Na2K2SSe (P4mm); HSE06; calculated band gap 2.40 eV